| compound | space group | theory | remark | mean distance from the Al site to its first shell of neighbours [Å] |
|---|---|---|---|---|
| Al4N3P | Amm2 | r²SCAN | doubtful: the result may have an error that comes from the set-up or the analysis | 1.998 |